H4Na2NiO10Se2 (P-1) was studied in PBEsol+DMFT, where its largest lasting magnetic moment of any d shell in the paramagnetic regime equals 1.880 μB and its maximum equal-time d-shell moment equals 1.912 μB.
The V_Ni^× defect (14-fold site) in Ni6P2Sr (P4/mmm) (simulation box of 36 atoms) was studied in PBEsol+DMFT, where its largest lasting magnetic moment of any d shell in the paramagnetic regime equals 0.401 μB and its maximum equal-time d-shell moment equals 1.039 μB.
Within PBEsol+DMFT, Ga substituting for Co (site 1 of 2) in Fe5Co3 (P4/mmm) (1 in 12) is found to have a largest lasting magnetic moment of any d shell in the paramagnetic regime of 2.156 μB and a maximum equal-time d-shell moment of 2.529 μB.
Within PBEsol+DMFT, the (110) surface of half-Heusler BiNiSc (4.4-Å-thick slab) is found to have a largest lasting magnetic moment of any d shell in the paramagnetic regime of 0.025 μB and a maximum equal-time d-shell moment of 0.954 μB.
The (100) surface of SrFeB (P4/nmm) (5.5 Å film) was studied in PBEsol+DMFT, where its largest lasting magnetic moment of any d shell in the paramagnetic regime equals 0.760 μB, its maximum equal-time d-shell moment equals 1.841 μB and its effective mass enhancement equals 1.704.
A thin (001)-oriented layer of AuPtTi (roughly 8 angstroms thick, using the ordered phase's crystallographic axes) was studied in PBEsol+DMFT, where its largest lasting magnetic moment of any d shell in the paramagnetic regime equals 0.195 μB, its maximum equal-time d-shell moment equals 1.586 μB and its effective mass enhancement equals 1.148.
Within PBEsol+DMFT, a thin (010)-oriented layer of Cr2O3 (about 8 Å thick, with aluminum in place of the outermost chromium) is found to have a largest lasting magnetic moment of any d shell in the paramagnetic regime of 2.910 μB and a maximum equal-time d-shell moment of 3.049 μB.
The C_O defect (6-fold site) in T′-CuLa2O4 (substituted fraction x = 1/20) was studied in PBEsol+DMFT, where its largest lasting magnetic moment of any d shell in the paramagnetic regime equals 0.029 μB and its maximum equal-time d-shell moment equals 0.556 μB.
Within PBEsol+DMFT, Ni2OTi4 (Fd-3m) is found to have a largest lasting magnetic moment of any d shell in the paramagnetic regime of 0.352 μB and a maximum equal-time d-shell moment of 1.659 μB.
Within PBEsol+DMFT, NiSe6V2 (C2/m) is found to have a largest lasting magnetic moment of any d shell in the paramagnetic regime of 0.118 μB and a maximum equal-time d-shell moment of 1.812 μB.
Within PBEsol+DMFT, the V_Ag^× defect in AgPdSc2 (Fm-3m) (simulation box of 32 atoms) is found to have a largest lasting magnetic moment of any d shell in the paramagnetic regime of 0.003 μB and a maximum equal-time d-shell moment of 0.749 μB.
O substituting for N in Ba2RuZnN (P4/mmm) (1 in 6) was studied in PBEsol+DMFT, where its largest lasting magnetic moment of any d shell in the paramagnetic regime equals 0.114 μB and its maximum equal-time d-shell moment equals 1.459 μB.